First-principles data

ordered InAs0.6Sb0.4 (Cm), As_{Sb}⁰ (site 1 of 2), 30-atom cell, from the pure elements / PBEsol / formation energy E_f -0.3 eV
manganese monophosphide, (001) film, about 9 Å thick / PBE / E_vac − E_F 4.9 eV
ordered Ge0.75Sn0.25 (P3m1), Mn_{Ge} (next to 1 Ge and 3 Sn), 1 in 27 / WC / N(E) within ~0.4 eV of E_F 0.145 states/eV per atom / spin polarization near the Fermi level 8.86 % / net magnetic moment of the simulation cell (spin only) 3.36 μ_B / highest spin magnetic moment among all atomic sites 3.272 μ_B
MoNi2Pt2Ti (Cm) / MACE-MPA-0 (machine-learned potential) / E_f -0.5 eV atom⁻¹